DFT results

hexagonal SrTl2 (space group P63/mmc) by DFT-r2SCAN => compression modulus 34 GPa
orthorhombic ScMoB4 (space group Immm) by DFT-PBEsol => compression modulus 265 GPa
monoclinic Na3Fe5O9 (space group C2/c) by r2SCAN+rVV10 => compression modulus 96 GPa
cubic In5Se8 (space group F-43m) by r2SCAN+rVV10 => compression modulus 45 GPa